First-principles data

Crystal & Symmetry & Method & Root-mean-square displacement of gallium atoms along a at 298 K [Å] & RMS atomic displacement (Ga, b axis, 298 K) [Å] & 298 K rms displacement ⟨u_c²⟩^(1/2) of gallium atoms [Å] & Root-mean-square displacement of fluorine atoms along a at 298 K [Å] & RMS atomic displacement (F, b axis, 298 K) [Å] & 298 K rms displacement ⟨u_c²⟩^(1/2) of fluorine atoms [Å] \\
\hline
NiPdGaF$_6$ & C2/c & r²SCAN+U & 0.093 & 0.092 & 0.117 & 0.119 & 0.122 & 0.137 \\